First-principles data

compound & space group & method & Fermi-level density of states [per eV per atom] \\
\hline
Sc$_{2}$GeSe & Pmmn & r2SCAN & 0.15 \\